Calculated properties

Task: estimate the HSE06 on r2SCAN geometries result for a Ga atom (bonded to 4 O; to 5 O without the defect; 2.47 Å from the defect) at an O vacancy (charge +2; the missing O was bonded to 4 Ga; nearest metals Ga at 2.1 Å, Ga at 2.2 Å, Ga at 2.3 Å, Ga at 2.5 Å and Ga at 3.4 Å) in amorphous-phase Ga2O3 (remark: such values missed their lab check; a learned potential made the glass).
Answer: ⁷¹Ga QCC (C_Q) -23.3 MHz

Q: What does r²SCAN give for a Ga atom (bonded to 5 O at 1.85 to 2.14 Å) in amorphous In-Ga-Zn-O (In:Ga:Zn = 2:3:1) (defect-free, quenched sample 3) (remark: such values missed their lab check; a learned potential made the glass)?
A: The ⁷¹Ga QCC (C_Q) is -14.6 MHz and the asymmetry parameter of the nuclear quadrupole interaction is 0.70.

Task: estimate the LAK on r2SCAN geometries result for a Ga atom (bonded to 4 O; 2.90 Å from the defect) at an O vacancy holding one H (charge +1; as H on metal; the missing O was bonded to 1 Ga and 2 Zn; nearest metals Zn at 1.7 Å, Zn at 2.0 Å, Ga at 2.9 Å, Ga at 3.0 Å and Ga at 3.4 Å) in a-Ga-Zn-O (cation ratio Ga:Zn = 1:1) (remark: such values missed their lab check; a learned potential made the glass).
Answer: ⁷¹Ga QCC (C_Q) 33.7 MHz

Task: estimate the r²SCAN result for a Ga atom (bonded to 4 O at 1.82 to 1.87 Å) (the higher in coupling of 2 such) in amorphous Ga-Zn oxide (Ga:Zn = 5:1) (defect-free, quenched sample 7) (remark: such values missed their lab check; a learned potential made the glass).
Answer: ⁷¹Ga QCC (C_Q) 18.4 MHz and asymmetry parameter of the nuclear quadrupole interaction 0.35

Q: What does LAK on r2SCAN geometries give for a Ga atom (bonded to 4 O; 2.54 Å from the defect) at interstitial H (charge -1; as H on metal; nearest metals Ga at 1.6 Å, Ga at 2.5 Å, Zn at 2.6 Å, Ga at 2.9 Å and Ga at 3.1 Å) in amorphous Ga-Zn oxide (Ga:Zn = 2:1) (remark: such values missed their lab check; a learned potential made the glass; usually not the lowest form at this charge)?
A: The ⁷¹Ga QCC (C_Q) is -15.2 MHz.

Task: estimate the r²SCAN result for a Ga atom (bonded to 4 O at 1.83 to 1.90 Å) in amorphous In-Ga-Zn-O (In:Ga:Zn = 1:1:4) (defect-free, quenched sample 6) (remark: such values missed their lab check; a learned potential made the glass).
Answer: ⁷¹Ga QCC (C_Q) 11.2 MHz and asymmetry parameter of the nuclear quadrupole interaction 0.52

Q: What does HSE06 on r2SCAN geometries give for a Ga atom (bonded to 4 O; 3.89 Å from the defect) at an O vacancy holding one H (charge -1; as H on metal; the missing O was bonded to 3 Ga; nearest metals Ga at 1.9 Å, Ga at 2.1 Å, Ga at 2.2 Å, Ga at 3.2 Å and Ga at 3.3 Å) in a-In-Ga-O (cation ratio In:Ga = 1:5) (remark: such values missed their lab check; a learned potential made the glass; metals trap two of the electrons, and in HSE06 such forms are almost never as stable as charge +1)?
A: The ⁷¹Ga QCC (C_Q) is -17.0 MHz.

Task: estimate the HSE06 on r2SCAN geometries result for a Ga atom (bonded to 4 O at 1.80 to 1.89 Å) (the higher in coupling of 2 such) in a-In-Ga-O (cation ratio In:Ga = 2:1) (defect-free, quenched sample 6) (remark: such values missed their lab check; a learned potential made the glass).
Answer: ⁷¹Ga QCC (C_Q) 22.1 MHz

Q: What does r²SCAN give for a Ga atom (with a share of the trapped electrons; neighbours O at 1.89, 1.90 and 1.91 Å; nearest metal Zn at 2.59 Å; 1.6 Å from the defect) at an O vacancy with one H 2.5 Å away (charge -1; as H on metal; the missing O was bonded to 1 Ga and 3 Zn; the metals nearest to the vacant site are Ga at 1.6 Å, Zn at 1.6 Å, Zn at 1.7 Å, Zn at 2.5 Å and Ga at 3.2 Å) in amorphous Ga-Zn oxide (Ga:Zn = 1:5) (remark: such values missed their lab check; a learned potential made the glass; metals trap two of the electrons, and in HSE06 such forms are almost never as stable as charge +1)?
A: The ⁷¹Ga QCC (C_Q) is -19.4 MHz and the asymmetry parameter of the nuclear quadrupole interaction is 0.55.

Q: What does HSE06 on r2SCAN geometries give for a Ga atom (bonded to 5 O; to 4 O without the defect; 2.53 Å from the defect) at interstitial H (charge -1; as a hydroxyl; nearest metals Zn at 2.4 Å, Ga at 2.5 Å, Zn at 2.6 Å, Ga at 2.6 Å and In at 3.1 Å) in amorphous In-Ga-Zn-O (In:Ga:Zn = 1:4:1) (remark: such values missed their lab check; a learned potential made the glass; metals trap two of the electrons, and in HSE06 such forms are almost never as stable as charge +1; includes a lasting rearrangement of the glass)?
A: The ⁷¹Ga QCC (C_Q) is 15.3 MHz.

Q: What does LAK on r2SCAN geometries give for a Ga atom (bonded to 4 O; to 5 O without the defect; 2.20 Å from the defect) at an O vacancy holding one H (charge +1; as H on metal; the missing O was bonded to 1 In and 2 Ga; nearest metals Ga at 1.8 Å, Ga at 2.2 Å, In at 3.3 Å, In at 3.4 Å and Ga at 3.5 Å) in amorphous In-Ga-Zn-O (In:Ga:Zn = 1:2:1) (remark: such values missed their lab check; a learned potential made the glass)?
A: The ⁷¹Ga QCC (C_Q) is 38.5 MHz.

Task: estimate the HSE06 on r2SCAN geometries result for a Ga atom (bonded to 4 O at 1.82 to 1.89 Å) in amorphous In-Ga-Zn-O (In:Ga:Zn = 10:1:1) (defect-free, quenched sample 5) (remark: such values missed their lab check; a learned potential made the glass).
Answer: ⁷¹Ga QCC (C_Q) -19.1 MHz